Simulation summary

compound & space group & system & method & remark & result \\
\hline
perovskite ytterbium orthochromite & - & neutral O interstitial, 40-atom cell & r2SCAN0 & - & calculated largest spacing between adjacent energy levels near the Fermi level 5.681 eV; calculated highest occupied to lowest unoccupied eigenvalue gap 5.681 eV; net magnetic moment of the simulation cell (spin only) 24 μ_B; maximum spin magnetic moment on a single atom 2.439 μ_B \\
Sr9Sn3O2 & P-3m1 & Ca on the Sr site (14-fold site), 3.7% Ca & hybrid DFT (HSE06) & - & calculated largest spacing between adjacent energy levels near the Fermi level 0.332 eV; calculated highest occupied to lowest unoccupied eigenvalue gap 0.332 eV \\
Gadox (Gd2O2S) & - & - & DFT (r2SCAN) & - & net spin moment 2.80 Bohr magnetons per atom \\
CaAg2GaS4(100) & I-42m & 16.9 Å film & DFT (r2SCAN) & - & surface energy γ 0.42 J/m^2 \\
Cd5ZnS2Se4(10-10) & P31m & 12.6 Å film & MACE-MPA-0 (machine-learned potential) & - & surface energy γ 0.26 J/m^2 \\
TiWB2 & Pmc21 & - & PET-OMAD-S (machine-learned potential) & - & cell volume per atom 10.1 Å3/atom \\
TaSi3C4 & P3m1 & N on the C site (site 3 of 4), 1 in 16 & DFT (r2SCAN) & - & lattice constant a 3.137 Å; c-axis length 10.59 Å; mean distance between the dopant and its 4 nearest neighbours 1.942 Å; volume change per atom -0.689 % \\
α-Ti & P63/mmc & Cd substituting for Ti, 1 in 36 & hybrid DFT (HSE06) & - & D(E) averaged from about 0.4 eV below to about 0.4 eV above EF 0.692 states/eV per atom \\
MgVI4 & - & neutral vacancy on the I sublattice (next to 1 Mg and 2 V) in a sheet, 36-atom cell & hybrid DFT (HSE06) & - & VBM depth below vacuum 4.47 eV \\
Ti3Ta2C4(001) & C2/m & 13.0 Å film & DFT (r2SCAN) & - & D(E) averaged from about 0.2 eV below to about 0.2 eV above EF 0.468 states/eV per atom \\
FrLiZnPo2(100) & I-4m2 & 9.1 Å film & DFT (r2SCAN) & - & VBM depth below vacuum 4.29 eV \\
SrVO3 & P21/m & - & HLE17 & - & maximum spin magnetic moment on a single atom 1.072 μ_B \\
NiBi2 & Pa-3 & (110) surface, 9.2 Å film & HISS & doubtful: it includes the strain energy of another functional's geometry & surface energy γ 0.55 J/m^2 \\
CrRh2 & I4/mmm & - & DFT-PBEsol & - & lowest zone-center optical phonon frequency (negative if imaginary) 135.0 cm⁻¹ \\
Y2Au3Zn4Al & P-4m2 & Ag substituting for Zn (site 3 of 3), 1 in 16 & DFT (r2SCAN) & - & c-axis length 11.92 Å; mean distance between the dopant and its 5 nearest neighbours 2.693 Å; volume change per atom 0.580 % \\
SnGeSiO6 & P312 & - & hybrid DFT (HSE06) & - & calculated direct band gap 4.370 eV \\